r2SCAN+rVV10//rev-vdW-DF2 gives CH3CH(CH3)OH* → CH3CH(CH3)O* + H* on Ru(0001) with 1.9 chd per nm² (1.59 nm² cell, chd: 1,3-cyclohexadiene) (remark: the same calculation in rev-vdW-DF2 missed its lab check on clean surfaces' barriers; any barrier to entering the layer is left out) an apparent activation barrier, referenced to the gas-phase reactant of -0.43 eV.

transition-state theory on rev-vdW-DF2//r2SCAN+rVV10 predicts that the reaction O-H* + InCp → O-In* + CpH (first ligand exchange) on α-Al2O3(0001) hydroxylated to 15.3 bridging OH/nm² (computational cell spanning 1.37 nm^2) (remark: r2SCAN+rVV10 missed its lab check on barriers) has a base-10 log of the elementary-step rate constant, in s⁻¹, from the adsorbed initial state at 300 °C of 3.4 and a base-10 log of the elementary-step rate constant, in s⁻¹, from the adsorbed initial state at 400 °C of 4.8.

r2SCAN+rVV10 gives the band of the antisymmetric C-H stretch of CH2 bonded to two C (2 modes per cell) at the reacting site after the step O-H* + SiMe3(NC4H8) → O-SiMe2(NC4H8)* + CH4 on α-cristobalite SiO2(101) surface with 4.9 single silanol groups per nm² (slab model with a cell area of 1.6 nm²) (remark: such values missed their lab check in r2SCAN+rVV10; the product may have lower forms) a lower end of the band's harmonic frequency range of 3090 cm-1 and a highest harmonic frequency in the band of 3108 cm-1.

rev-vdW-DF2 predicts that the band of the bend of OH bonded to two Hf (the higher in wavenumber of 2 such; 3 modes per cell) at the reacting site before the step O-H* + TaCl5 → O-TaCl4* + HCl on hydroxylated monoclinic HfO2(-111), with 2.3 terminal OH and 2.3 bridging OH per nm² (1.3 nm² cell) (remark: such values missed their lab check in r2SCAN+rVV10) has an intensity-weighted band center in the harmonic approximation of 1073 cm-1.

rev-vdW-DF2//r2SCAN+rVV10 predicts that the reaction BH3(g) → BH2* + H* (dissociative adsorption) at the two atoms of one dimer (bare Si and bare Si) on H/Si(001)-(2×1), H-covered everywhere but the reaction site (2.36 nm² simulation cell) (remark: r2SCAN+rVV10 missed its lab check on barriers; a higher saddle may lie on the way; the saddle covers only a later part of the step; the saddle covers only part of the step) has a reverse activation barrier E_a(rev) of 0.07 eV.

PBE0-D3(BJ)/SMD//B3LYP-D4 gives the solution-phase Si-Si bond oxidation of SiH2(SiH3)-SiH3 (Si cluster model, oxidizer: H2O2, solvent: water) (no supplementary explicit waters, 1 mol·L⁻¹ etchant, one-step oxidation pathway) (remark: this method missed its lab check; another saddle is lower in this method) a Gibbs free energy of activation ΔG‡ at 25 °C for the greatest climb from the reactants or any previously reached minimum of 163.5 kJ mol⁻¹ and a log10(k_Eyring/s⁻¹) per bond at 25 °C with 1 mol/L etchant of -15.8.

PBEsol on HSE06 geometries gives the Mg(Ga)–Hf(Ga) pair in beta-Ga2O3 (charge +1, spin 1/2, on the Ga site with 6 O at a mean 2.00 Å and the Ga site with 6 O at a mean 2.00 Å, about C1 symmetry, nucleus: Hf with 6 O at 1.97 to 2.18 Å, part of the defect, 4.8 Å from the atom with the most spin) (remark: the isotropic part lacks core polarization) an isotropic hyperfine coupling constant of ¹⁷⁷Hf of -0.39 MHz and a ¹⁷⁷Hf anisotropic hyperfine parameter b (A∥ = a + 2b) of 0.00 MHz.

r2SCAN+rVV10 predicts that GaN(10-10) slab, initially bare, with Cl surface coverage of 4.1 atoms per square nanometre (in-plane supercell area: 0.99 nm2) (remark: from a provisional projection) has an ICOHP_avg,before of retained Ga–N back bonds for surface Ga that ends up bonded to 1 added Cl of -6.69 eV and a ⟨ICOHP⟩ of intact Ga–N backbonds, after modification, surface Ga with 1 added Cl of -5.30 eV.

DD-r2SCAN predicts that Ca on Al's site next to interstitial H in wurtzite AlN in P63mc (in its lowest form at each charge) (remark: not checked against measurements) has a relaxation volume of the defect with charge 0 of 13.7 Å3, a biaxial strain coefficient of the formation energy, (001) plane, tensile strain positive, charge state q = 0 of -324 meV/% and a slope of defect formation energy vs. axial tensile strain, uniaxial stress in the [100] direction, q = 0 of -115 meV/%.

r2SCAN ΔSCF gives a Zn atom (with a share of the trapped electrons; neighbours O at 1.94, 2.03 and 2.03 Å; nearest metal Zn at 2.47 Å; 1.72 Å from the defect) at an O vacancy (charge 0; the missing O was bonded to 5 Zn; nearest metals Zn at 1.7 Å, Zn at 1.8 Å, Zn at 2.0 Å, Zn at 2.1 Å and Zn at 2.5 Å) in amorphous In-Zn mixed oxide with a molar In-to-Zn ratio of 1:2 (remark: not checked against measurements; a learned potential made the glass; it may ionize in a larger cell) a Zn 2p core-level binding energy shift relative to the Zn average in the defect-free film of -0.10 eV.

r²SCAN gives an O atom (bonded to 2 In and 2 Zn; 3.76 Å from the defect) at interstitial H (charge -1; as a hydroxyl; nearest metals Zn at 2.3 Å, Zn at 2.3 Å, Zn at 2.6 Å, In at 2.6 Å and In at 2.6 Å) in amorphous In-Zn mixed oxide with a molar In-to-Zn ratio of 1:5 (remark: such values missed their lab check; a learned potential made the glass; metals trap two of the electrons, and in HSE06 such forms are almost never as stable as charge +1) a ¹⁷O NMR quadrupolar coupling parameter C_Q of 1.47 MHz and an EFG asymmetry parameter η of 0.51.

LAK on r2SCAN geometries predicts that an O atom (bonded to 2 Ga and 1 Zn; 2.62 Å from the defect) at interstitial H (charge -1; as a hydroxyl; nearest metals Ga at 2.4 Å, Zn at 2.7 Å, Ga at 2.8 Å, Ga at 3.0 Å and Ga at 3.0 Å) in amorphous Ga-Zn mixed oxide with a molar Ga-to-Zn ratio of 2:1 (remark: such values missed their lab check; a learned potential made the glass; metals trap two of the electrons) has a ¹⁷O NMR quadrupolar coupling parameter C_Q of 5.04 MHz.